Computed values

hafnium monoboride (Cmcm), (001) facet, t_film = 9.6 Å by optB86b-vdW → DOS within ~0.2 eV of EF 0.724 states/eV per atom
Ti3Mo2Al (P4/mmm) by LDA → DOS within ~0.2 eV of EF 1.018 states/eV per atom
Cr2NiB2 (Immm), (100) surface, 10.6 Å film by HSE06 → DOS within ~0.2 eV of EF 0.353 states/eV per atom
Ni3GeSi (P-6m2), (11-20) surface, 5.7 Å film by r2SCAN → DOS within ~0.2 eV of EF 0.543 states/eV per atom
omega-phase titanium, (10-11) facet, t_film = 15.9 Å by LDA → DOS within ~0.2 eV of EF 1.339 states/eV per atom
Y5GeTe4, (001) film, about 9 Å thick, with La for the outermost Y by PBEsol → DOS within ~0.2 eV of EF 0.452 states/eV per atom
PdIn, (001)-oriented slab, ≈10 Å thick, In → Cd substitution at the outermost In sites by GAM → DOS within ~0.2 eV of EF 0.361 states/eV per atom
NiCuZnAl (F-43m), (110) facet, t_film = 6.1 Å by PBEsol → DOS within ~0.2 eV of EF 0.416 states/eV per atom